First-principles data

Crystal & Space group & Case & Functional & Remark & Result \\
\hline
SiO$_2$ on biaxially strained Si$_{0.75}$Ge$_{0.25}$(110) (in-plane lattice constant of Si) & - & Si dangling bond (backed by three Si, a centre of the Pb family) near the interface, 0.9 Å into the Si0.75Ge0.25 from interface 1, total charge 0, reaction: Si• + H2 → Si-H + H & DFT-HSE06 & one path at one site in one model; the released atom ends up bonded, not free; the reactants have a lower arrangement; this method missed its lab check & E$_{TS}$ − E$_{IS}$ 0.89 eV \\
amorphous InGaZnO_x (In/Ga/Zn molar ratio 2/1/1) & - & In atom (bonded to 6 O; 3.02 Å from the defect) at interstitial H (charge -1; as H on metal; nearest metals Ga at 1.9 Å, In at 2.0 Å, Zn at 2.5 Å, In at 3.0 Å and In at 3.1 Å) & DFT-r2SCAN & such values missed their lab check, which had only other elements; a learned potential made the glass; usually not the lowest form at this charge & ¹¹⁵In NQCC (C_Q) -237 MHz; quadrupolar asymmetry parameter η$_Q$ 0.15 \\
P42/nmc-phase HfO$_2$ with 6.25% La and 6.25% Sc cation substitution, compensated by vacancies on 3.12% of the O sites & - & cell and ions relaxed to zero stress, single Hf$_{28}$La$_2$Sc$_2$O$_{62}$ SQS cell & DFT-PBEsol & not checked against measurements; the tetragonal cell is distorted, and is tetragonal only on average & shortest cell edge in the pseudocubic setting 5.080 Å; intermediate pseudocubic lattice parameter 5.088 Å; long-axis lattice parameter of the pseudocubic cell 5.155 Å \\
atomic H adsorbed on Al-terminated θ-CuAl2(001) precovered with 2.7 (Cp) per nm² & - & 1.83 nm² cell & RPBE//rev-vdW-DF2 & the same calculation in rev-vdW-DF2 missed its lab check on clean surfaces & formation energy relative to H$_2$(g) 0.13 eV \\
dissociation of adsorbed CH$_3$CH$_2$OH into adsorbed CH$_3$CH$_2$O and H on Ru(0001) with 1.9 preadsorbed Cp ligands per nm² & - & supercell area of 1.59 nm² & rev-vdW-DF2 & this method missed its lab check on clean surfaces' barriers & intrinsic activation energy of the surface step, from the adsorbed reactant 0.52 eV; reverse barrier height, E$_b$,rev, from products at infinite separation on the surface 1.20 eV \\
otherwise H-passivated (11-20) surface of 4H-SiC & - & band of the Si-H stretch of SiH bonded to three C (mixed with the Si-H stretch of SiH3 bonded to C; the lower in wavenumber of 2 such; 2 modes per cell) at the reacting site after the step SiH4(g) → SiH3* + H* (at two bonded surface atoms (bare Si and bare C)), 1.1 nm² surface cell & rev-vdW-DF2 & the product may have lower forms & intensity-weighted mean harmonic frequency 2092 1/cm \\
gas-phase dissociative electron attachment e⁻ + WF6(SMe2) → WF6⁻ + Me2S & - & - & r²SCAN-D4//ωB97X-D3(BJ) & not checked against measurements & thermodynamic energy threshold E$_{thr}$ at 0 K -2.45 eV \\
adsorbate-free Al(111) & - & recoil ejection of Al from the surface, kick 50° from the outward normal at a random open azimuth to the Al atom, which has 9 Al-Al bonds to the surface and is outermost, 0.83 nm² cell at 0 K & PBEsol on r²SCAN geometries & the same calculation in r2SCAN missed its lab check on differences between elements' cohesive energies & neutral Al removal energy at frozen geometry 4.41 eV \\
amorphous In-Ga-Zn oxide (In:Ga:Zn = 5:1:6) & - & O atom (neighbours Ga at 1.94 Å (which has 5 O), Zn at 1.99 Å (5 O), In at 2.07 Å (6 O), In at 2.20 Å (5 O)), defect-free, quenched sample 3, rearranged to a lower form, 1 eV broadening, energy scale calibrated to ZnO's measured peak & r²SCAN with half a core hole & not checked against measurements; a learned potential made the glass & maximum cross-section σ$_{max}$ of the 1st of 2 O K-edge absorption peaks 0.88 Mb; absolute height of the 2nd of 2 peaks in the oxygen K-edge absorption spectrum 0.97 Mb \\
short-circuited Pt(111)/wurtzite Al$_{0.67}$Sc$_{0.33}$N(0001)/Pt(111) capacitor & - & 8 cation planes thick, ordered alloy with zigzag chains of the rarer cation, fcc Pt strained to fit the film, abrupt single-domain model, with 1/3 N removed and 1/3 O added for each outermost cation at its top interface, at the top electrode & TASK on r²SCAN+rVV10 geometries & the same calculation in r2SCAN+rVV10 missed its lab check; includes any change in the interface's bonding & change in electron Schottky barrier height on polarization reversal (P away from minus toward the electrode) 0.61 eV \\
silicon carbodiimide nitride (Si$_2$CN$_4$) & #41 & As$_{i}$ & r²SCAN with HSE06 band edges & a lower state may be missing; an unsure finite-size correction; the host's gap may be too narrow & (+3/+2) thermodynamic transition level above the valence band edge 0.68 eV; (+3/+2) thermodynamic transition level below the conduction band edge 5.10 eV; (+2/+1) thermodynamic transition level above the valence band edge 1.29 eV; (+2/+1) thermodynamic transition level below the conduction band edge 4.48 eV \\
single carbon atom on the (111) face of nickel & - & - & RPBE & not checked against measurements & E$_b$ of the adatom relative to the free atom (negative = bound) -6.419 eV \\
gaseous InClBr & - & name: bromochloroindium & ωB97X-D3(BJ) & - & zero-point vibrational energy (ZPVE) 0.042 eV \\
RuAl & Pm-3m & S trapped at a vacancy of Al, S next to 8 Ru and 6 Al & DFT-r2SCAN & rough, from a coarse k-mesh & V$_{rel}$ -2.1 Å³ \\
V_O near the interfaces of a HfO$_2$/SiO$_2$ bilayer on Si(001) & - & 0.7 Å into the amorphous SiO2 from interface 1, the upper (001) face of Si against SiO2, total charge 0, reaction: Si-Si + HF → Si-F + H-Si & r²SCAN + harmonic transition-state theory & one path at one site in one model; an end point may not be fully relaxed; only H's modes are counted; no tunnelling; not checked against measurements & factor by which the reverse reaction is faster with hydrogen than with deuterium at 125 °C 2.8; factor by which the reverse reaction is faster with hydrogen than with deuterium at 400 °C 2.0 \\
amorphous GaZnO_x (Ga/Zn = 1/5) & - & O atom (bonded to 4 Zn; 3.06 Å from the defect) at interstitial H (charge +1; as a hydroxyl; nearest metals Zn at 2.4 Å, Zn at 2.6 Å, Zn at 2.6 Å, Zn at 2.6 Å and Zn at 2.7 Å) & DFT-r2SCAN & such values missed their lab check; a learned potential made the glass & oxygen-17 quadrupolar coupling C_Q -1.22 MHz; quadrupolar asymmetry parameter η$_Q$ 0.53 \\